Computed values

DFT-r2SCAN predicts that IrTaCa [P4/nmm] has an out-of-plane (c-axis) ρλ product of 66.33 10⁻¹⁶ Ω m².